First-principles data

crystal  symmetry  case  functional  result
ZnTe  F-43m  +4.5% shear strain between [110] and [001]  DFT-PBEsol  strain energy per atom 5.703 meV per atom; shear stress 1.450 GPa
IrPt4  I4/m  +1% uniaxial strain along [110]  MACE-MPA-0 (machine-learned potential)  strain energy per atom 0.868 meV per atom; uniaxial stress (tension positive) 1.774 GPa
Ag2SrS2  #141  +1% uniaxial strain parallel to [110]  DFT-r2SCAN  strain energy per atom 0.251 meV per atom; uniaxial stress (tension positive) 0.337 GPa
Ta2Si  #140  +1.2% uniaxial strain parallel to [100]  MACE-MPA-0 (machine-learned potential)  strain energy per atom 1.906 meV per atom; uniaxial stress (tension positive) 3.154 GPa
hawleyite (CdS)  -  -0.75% uniaxial strain parallel to [111]  DFT-r2SCAN  strain energy per atom 0.369 meV per atom; uniaxial stress (tension positive) -0.500 GPa
wurtzite CdTe  -  under +1.5% shear between [11-20] and [1-100]  DFT-PBEsol  strain energy per atom 0.312 meV per atom; shear stress 0.198 GPa
CdPb6Se7  #139  (110)-plane biaxial strain: +0.5%  MACE-MPA-0 (machine-learned potential)  strain energy per atom 0.457 meV per atom; average in-plane stress (tensile positive) 0.494 GPa
GaInBP3  #156  (0001)-plane biaxial strain: +0.5%  DFT-PBEsol  strain energy per atom 0.401 meV per atom; average in-plane stress (tensile positive) 0.846 GPa
Al4GeO8  #12  +1% uniaxial strain parallel to [100]  DFT-PBEsol  strain energy per atom 0.486 meV per atom; uniaxial stress (tension positive) 1.581 GPa
AgY2NaSe4  #10  -3% uniaxial strain parallel to [010]  DFT-PBEsol  strain energy per atom 5.652 meV per atom; uniaxial stress (tension positive) -2.535 GPa
Zn2STe  P3m1  +3% uniaxial strain along [11-20]  DFT-r2SCAN  strain energy per atom 4.847 meV per atom; uniaxial stress (tension positive) 2.119 GPa
Tl2LaAcSe2S2  #10  under +2.25% shear between [010] and [100]  DFT-r2SCAN  strain energy per atom 1.238 meV per atom; shear stress 0.550 GPa
VYO4  #141  +1.5% uniaxial strain parallel to [001]  PET-OMAD-S (machine-learned potential)  strain energy per atom 2.247 meV per atom; uniaxial stress (tension positive) 3.582 GPa
ZrNi5  Cmmm  -0.8% uniaxial strain along [010]  PET-OMAD-S (machine-learned potential)  strain energy per atom 0.341 meV per atom; uniaxial stress (tension positive) -1.162 GPa
In4P2AsSb  #156  under biaxial strain of -3% in the (0001) plane, other dimensions fixed  vdW-DF2  strain energy per atom 18.57 meV per atom; average in-plane stress (tensile positive) -3.265 GPa
NiPtCoMn  #47  (001)-plane biaxial strain: -1.5%  MACE-MPA-0 (machine-learned potential)  strain energy per atom 5.272 meV per atom; average in-plane stress (tensile positive) -4.531 GPa